| crystal | case | theory | max. stable charge state q [e] | lowest charge state that is stable [e] |
|---|---|---|---|---|
| zinc blende Ge0.5Si0.5 | substitutional Au on the Si site | HSE06 | 1 | -1 |